## TaS2, 2D sheet, two layers, turned 180°, S over S
DFT (LDA) results
density of states within about 0.2 eV of the Fermi level: 0.490 states/eV per atom
binding energy of the two layers: 0.154 J/m²

## ZnAl2S4, 2D sheet, two layers, turned 180°, S over Al
DFT (LDA) results
density of states within about 0.2 eV of the Fermi level: 0.112 states/eV per atom

## TaSSe, 2D sheet, two layers, turned 180°, Se over S
PBE+D3(BJ) results
density of states within about 0.2 eV of the Fermi level: 0.795 states/eV per atom
binding energy of the two layers: 0.378 J/m²

## GeBiSbSe4, 2D sheet, two layers, turned 180°, Se over Bi
DFT (LDA) results
density of states within about 0.2 eV of the Fermi level: 0.112 states/eV per atom

## CoO2, 2D sheet, two layers, turned 180°, O over O
DFT (LDA) results
density of states within about 0.2 eV of the Fermi level: 0.846 states/eV per atom
spin polarisation near the Fermi level: -51.96 %
largest spin moment on one atom: 0.644 μB

## NbS2, 2D sheet, two layers, turned 180°, S over S
DFT (LDA) results
density of states within about 0.2 eV of the Fermi level: 0.843 states/eV per atom
binding energy of the two layers: 0.223 J/m²

## CoTe2, 2D sheet, two layers, parallel, Te over Co
DFT-PBEsol results
density of states within about 0.2 eV of the Fermi level: 0.665 states/eV per atom

## In2Te3, sheet
PBE+D3(BJ) results
density of states within about 0.2 eV of the Fermi level: 0.392 states/eV per atom

## TaSe2, 2D sheet
DFT-PBEsol results
density of states within about 0.2 eV of the Fermi level: 0.793 states/eV per atom

## HgGeSe2, 2D sheet, two layers, turned 180°, Se over Hg
DFT-PBEsol results
density of states within about 0.2 eV of the Fermi level: 0.173 states/eV per atom

## FeI2, 2D sheet, two layers, parallel, I over a deeper I
DFT-r2SCAN results
density of states within about 0.2 eV of the Fermi level: 0.893 states/eV per atom
spin polarisation near the Fermi level: -100 %
largest spin moment on one atom: 3.505 μB

## B2S2Te, sheet
DFT-PBE results
density of states within about 0.2 eV of the Fermi level: 0.328 states/eV per atom

## ZrTe2, 2D sheet, two layers, turned 180°, Te over a deeper Te
optB88-vdW results
density of states within about 0.2 eV of the Fermi level: 0.319 states/eV per atom

## ordered PtSe0.5Te0.5, 2D sheet, two layers, turned 180°, Se over Pt
DFT (LDA) results
density of states within about 0.2 eV of the Fermi level: 0.531 states/eV per atom

## TiTe2, 2D sheet
DFT (LDA) results
density of states within about 0.2 eV of the Fermi level: 0.503 states/eV per atom

## NbNI, 2D sheet, two layers, parallel, I over I
PBE+D3(BJ) results
density of states within about 0.2 eV of the Fermi level: 0.570 states/eV per atom
binding energy of the two layers: 0.386 J/m²

## FeBr2, sheet
DFT-PBEsol results
density of states within about 0.2 eV of the Fermi level: 0.901 states/eV per atom
spin polarisation near the Fermi level: -100 %
largest spin moment on one atom: 3.488 μB

## VTe2, 2D sheet, two layers, turned 180°, Te over V
rev-vdW-DF2 results
remark: doubtful
density of states within about 0.2 eV of the Fermi level: 0.313 states/eV per atom
spin polarisation near the Fermi level: -18.86 %

## YInCl2, 2D sheet, two layers, turned 180°, Cl over In
LDA (VWN) results
density of states within about 0.2 eV of the Fermi level: 0.997 states/eV per atom

## TiS2, sheet, two layers, turned 180°, S over Ti
PBE+D3(BJ) results
density of states within about 0.2 eV of the Fermi level: 0.147 states/eV per atom
binding energy of the two layers: 0.451 J/m²

## ZrSeTe, sheet
PBE+D3(BJ) results
density of states within about 0.2 eV of the Fermi level: 0.264 states/eV per atom

## VS2, 2D sheet, two layers, parallel, S over V
PBE+D3(BJ) results
density of states within about 0.2 eV of the Fermi level: 0.396 states/eV per atom
spin polarisation near the Fermi level: -27.37 %
largest spin moment on one atom: 0.817 μB
binding energy of the two layers: 0.560 J/m²

## CrSe2, 2D sheet, two layers, turned 180°, Se over Se
PW91 results
density of states within about 0.2 eV of the Fermi level: 0.775 states/eV per atom
spin polarisation near the Fermi level: 80.18 %
largest spin moment on one atom: 2.444 μB

## Bi3N4, 2D sheet, two layers, parallel, N over a deeper N
PBE+D3(BJ) results
density of states within about 0.2 eV of the Fermi level: 0.507 states/eV per atom
binding energy of the two layers: 0.718 J/m²

## SnSTe, 2D sheet
rev-vdW-DF2 results
density of states within about 0.2 eV of the Fermi level: 0.441 states/eV per atom

## GeSb2S4, 2D sheet, two layers, parallel, S over a deeper S
rev-vdW-DF2 results
density of states within about 0.2 eV of the Fermi level: 0.128 states/eV per atom
binding energy of the two layers: 0.326 J/m²

## Al2GeI2, 2D sheet
DFT (LDA) results
density of states within about 0.2 eV of the Fermi level: 0.221 states/eV per atom

## HfSTe, sheet
PBE+D3(BJ) results
density of states within about 0.2 eV of the Fermi level: 0.221 states/eV per atom

## TiSSe, 2D sheet, two layers, turned 180°, S over Ti
PBE+D3(BJ) results
density of states within about 0.2 eV of the Fermi level: 0.255 states/eV per atom
binding energy of the two layers: 0.477 J/m²

## ZnIn2S4, 2D sheet, two layers, turned 180°, S over a deeper S
DFT-PBEsol results
remark: doubtful
density of states within about 0.2 eV of the Fermi level: 0.120 states/eV per atom

## PtTe, 2D sheet, two layers, parallel, Te over Pt
DFT (LDA) results
density of states within about 0.2 eV of the Fermi level: 0.562 states/eV per atom
binding energy of the two layers: 0.527 J/m²

## CuAl2S4, 2D sheet, two layers, parallel, S over S
PBEsol+D3(BJ) results
density of states within about 0.2 eV of the Fermi level: 0.300 states/eV per atom
binding energy of the two layers: 0.693 J/m²